## tetragonal Pt15AgZn4 (P4/mmm)
r2SCAN meta-GGA results
resistivity times mean free path along worst axis: 10.7 ×10⁻¹⁶ Ω m²

## monoclinic V2Ni3Pt4 (C2/m)
r2SCAN meta-GGA results
resistivity times mean free path along worst axis: 18.4 ×10⁻¹⁶ Ω m²

## tetragonal Ti2MoGe2 (P4/mbm)
r2SCAN meta-GGA results
resistivity times mean free path along worst axis: 33.1 ×10⁻¹⁶ Ω m²

## tetragonal La2GaTe (P4/mmm)
r2SCAN+rVV10 results
resistivity times mean free path along worst axis: 23.2 ×10⁻¹⁶ Ω m²

## orthorhombic Au2GaBi (Pmmn)
r2SCAN meta-GGA results
resistivity times mean free path along worst axis: 14.9 ×10⁻¹⁶ Ω m²

## LuNbOs2 (P4/mmm)
r2SCAN meta-GGA results
resistivity times mean free path along worst axis: 28.0 ×10⁻¹⁶ Ω m²

## tetragonal Mg3Ir5B2 (P4/mbm)
r2SCAN meta-GGA results
resistivity times mean free path along worst axis: 25.1 ×10⁻¹⁶ Ω m²

## orthorhombic La3In3Al2 (Cmcm)
r2SCAN meta-GGA results
resistivity times mean free path along worst axis: 83.4 ×10⁻¹⁶ Ω m²
spin polarisation of current: 11 %